Simulation summary

Q: What does rev-vdW-DF2 give for Al(CH3CH(CH2)CH3)2I adsorbed on Al-terminated Al3Ta(110) (remark: some starts fell apart, so it may be short-lived)?
A: The Al-I bond length within the adsorbate is 2.88 Å.

Task: estimate the rev-vdW-DF2 result for Al(MeCp)I adsorbed on Al/Sc-terminated Al3Sc(111) (remark: an adsorbate has partly split).
Answer: Al-I bond length within the adsorbate 3.09 Å